Q: What does LAK on r²SCAN geometries give for an O atom (of a hydroxyl; neighbours Zn at 1.98 Å (which has 4 O), Zn at 2.15 Å (5 O), In at 2.30 Å (5 O); H at 0.968 Å; 0.97 Å from the defect) at interstitial H (charge -1; as a hydroxyl; nearest metals Zn at 2.3 Å, Zn at 2.5 Å, In at 2.7 Å, In at 2.9 Å and In at 2.9 Å) in amorphous In-Zn oxide (In:Zn = 2:1) (remark: such values missed their lab check; a learned potential made the glass; it may ionize in a larger cell; metals trap two of the electrons, and in HSE06 such forms are almost never as stable as charge +1; includes a lasting rearrangement of the glass)?
A: The ¹⁷O C_Q is -6.79 MHz and the ηQ is 0.28.

Q: What does r²SCAN+rVV10 give for a surface Hf atom (bonded to 6 O, and to F of the adsorbate; 3.8 Å below the adsorbate-free surface's top heavy atom) beside intact adsorbed HfF4 on a-HfO2 functionalized with OH at 6.7 groups/nm² (adsorption density 0.84 nm⁻²) (remark: one small patch, and a learned potential made the glass)?
A: The min. Hf-O bond distance is 1.97 angstrom, the Hf-O bond length (max) is 2.26 angstrom and the surface–adsorbate Hf–F bond length is 2.39 angstrom.

Q: What does rev-vdW-DF2 give for Al(CH3CH(CH3)O)(N(CH3)2) adsorbed on Al-terminated γ-TiAl(110) (remark: this method missed its lab check)?
A: The reaction energy of formation from solid aluminum and the gases CH4, H2O, NH3 and H2 is 0.80 eV.

Q: What does LAK on r²SCAN geometries give for an In atom (neighbours O at 2.08, 2.14, 2.14, 2.16 and 2.19 Å; nearest metal Zn at 3.17 Å; 5.1 Å from the defect) at an O vacancy (charge +1; the missing O was bonded to 1 In, 1 Ga and 2 Zn; nearest metals Ga at 1.9 Å, Zn at 2.0 Å, Zn at 2.3 Å, In at 2.8 Å and Ga at 3.5 Å) in In-Ga-Zn oxide (amorphous, 1:3:6 metal atomic ratio) (remark: a learned potential made the glass; this form is never the stable one in HSE06)?
A: The atomic s spin population ρs in the PAW sphere is 0.003 electrons, the p-electron spin moment of the atom within its PAW sphere is 0.002 electrons and the d-orbital spin population in the atom's PAW sphere is 0.000 electrons.

Task: estimate the LAK on r²SCAN geometries result for an O atom (bonded to 4 In; 3.24 Å from the defect) at an O vacancy (charge +2; the missing O was bonded to 3 In and 1 Ga; nearest metals In at 2.4 Å, In at 2.4 Å, In at 2.7 Å, Ga at 3.0 Å and Ga at 3.5 Å) in amorphous ternary oxide containing indium and gallium in a mole ratio of 3 to 1 (remark: such values missed their lab check; a learned potential made the glass; includes a lasting rearrangement of the glass).
Answer: ¹⁷O C_Q -1.86 MHz

Task: estimate the PBE0-D3(BJ)//ωB97X-D3(BJ) result for the gas-phase ion-pair formation e⁻ + Mo(O)MeCl → MoMeCl⁺ + O⁻ + e⁻ (remark: not checked against measurements).
Answer: Eth (thermochemical, 0 K) 13.08 eV

Q: What does harmonic transition-state theory on r²SCAN+rVV10//rev-vdW-DF2 give for CCCHCCHO* + O* -> CCCHCCO* + OH* on Cu (111) (remark: the same calculation in rev-vdW-DF2 missed its lab check on barriers)?
A: The lg(kf/s⁻¹) at 200 °C, site-normalised, unit coverages is 1.4, the lg(kf/s⁻¹) at 300 °C, site-normalised, unit coverages is 3.6, the lg(kf/s⁻¹) at 400 °C, site-normalised, unit coverages is 5.1 and the log₁₀(k_−1/s⁻¹), reverse step, per site with θ = 1 for each reacting adsorbate, T = 300 °C is 2.6.

Q: What does rev-vdW-DF2 give for AlClI3/IrAl(110) with mixed Al/Ir termination (remark: a bond is so stretched that an adsorbate may be little more than its pieces; some starts fell apart, so it may be short-lived)?
A: The shortest adsorbate-to-substrate Al–Ir bond distance is 2.55 angstrom, the minimum Al-Al bond length between adsorbate and surface is 2.89 angstrom, the shortest adsorbate-to-substrate I–Ir bond distance is 2.74 angstrom, the shortest adsorbate-to-substrate I–Al bond distance is 2.93 angstrom, the length of the Al–Cl bond in the adsorbed state is 2.15 angstrom and the length of the Al–I bond in the adsorbed state is 2.57 angstrom.

Task: estimate the transition-state theory on HSE06-D3(BJ)//r²SCAN+rVV10 result for the reaction N-H* + MoCl5 → N-MoCl4* + HCl on α-cristobalite SiO2(101) with 4.9 NH2 per nm² (1.63 nm² cell, gas at 10 Pa) (remark: r2SCAN+rVV10 missed its lab check on sticking probabilities; the slab has a lower form; the surface is metastable, as it has a lower form).
Answer: activation energy for reaction out of the adsorbed state from the Arrhenius equation at 250 °C 0.39 eV, lg(k/s⁻¹) for the reaction starting from the adsorbed state, 250 °C 8.5 and lg of the reactive collision probability at the surface at 250 °C 0.0

Task: estimate the r²SCAN+rVV10//rev-vdW-DF2 result for the reaction of adsorbed MoCl with adsorbed H to give adsorbed Mo and adsorbed HCl on the (321) surface of molybdenum (remark: this method puts whole depositions too far uphill).
Answer: ΔE_rxn (species adsorbed separately) 2.95 eV

Q: What does B2GP-PLYP-D3(BJ)//ωB97X-D3(BJ) give for gaseous FeOF2 (name: difluorooxoiron) (remark: not checked against measurements; spin-contaminated; an electronic state is unsure; a ground state's spin is unsure)?
A: The adiabatic ionization energy is 11.49 eV.

Q: What does HSE06 on r²SCAN+rVV10 geometries give for a freestanding ZrO2 membrane with (110) faces and 8 cation layers, derived from the polar oIII polymorph (Pca2_1) (polar along c, 1 × (2 N in place of 3 O) on each face of the 37 Å² cell) (remark: this method missed its lab check; the k-mesh can miss a band edge)?
A: The ionization energy from the bulk VBM averaged over both surfaces is 6.58 eV.